First-principles data

aqueous reaction H3PO4 + H10N6OSi4 (SMILES O[Si]12N[SiH]3N[SiH](N[SiH](N3)N1)N2) → H13N6O5PSi4 (SMILES N[SiH]1N[SiH]2N[SiH](N1)N[Si](O)(OP(=O)(O)O)N2), undissociated solutes at 1 mol L⁻¹ in pure water, no explicit solvent molecules
functional: ωB97M-V/SMD//B3LYP-D4
remark: checked against only a few measurements
Gibbs energy of reaction at 25 °C: -132.5 kJ/mol
electronic energy of reaction: -189.3 kJ/mol

the aqueous reaction Si(CH3)2(OSiH3)2 + HF → SiF(CH3)2(OSiH3) + SiH3(OH), undissociated molecules at 1 mol/L in pure water, no explicit solvent
functional: DLPNO-CCSD(T)/CBS//B3LYP-D4 plus ωB97M-V/SMD solvation
remark: checked against only a few measurements; the continuum hydrates HF too weakly
Gibbs energy of reaction at 25 °C: -31.5 kJ/mol